corundum-type In2O3 (R-3c), Pb atom occupying an In lattice site, 1/12 substitution by r2SCAN meta-GGA → length of lattice vector a 5.557 Å, unit-cell edge length c 14.66 Å, mean distance between the dopant and its 6 nearest neighbours 2.314 Å, ΔV/V (per-atom volumes) 1.903 %